Computed values

Q: What does r²SCAN give for Hg2GeF8 [C2/m]?
A: The ΔE(VB1–VB2) is 0.18 eV.

Q: What does r²SCAN give for AlNi4Ti3 [P4/mmm]?
A: The formation energy from the elements is -0.45 eV per atom.

Q: What does r²SCAN give for NiCo2Si [I-4m2]?
A: The volume is 10.5 Å^3/atom.

Task: estimate the r2SCAN+rVV10 result for C12H24Cl2CuN4O18Sr2 [P-1].
Answer: μ_Cu 0.68 μ_B